{"formula": "Ti3PtAl2C", "sg": "Fd-3m", "xc": "r²SCAN", "Al quadrupolar coupling magnitude [MHz]": 0.776, "highest Al NQR frequency [MHz]": 0.233, "C-site Vzz [×10²¹ V/m²]": -0.42, "asymmetry parameter η of the C EFG tensor": 0.00}